At the rev-vdW-DF2 level, SiH3SiH2 on Ru(0001) with 3.1 Me-amd nm⁻² preadsorbed (1.59 nm² cell, Me-amd: N,N'-dimethylacetamidinate) (remark: an adsorbate has partly split) shows a shortest bond from adsorbate Si to surface Ru of 2.30 Å, a shortest bond from adsorbate H to surface Ru of 1.68 Å, a longest Si-H bond length within the adsorbate of 1.86 Å and a Si-Si bond length within the adsorbate of 2.78 Å.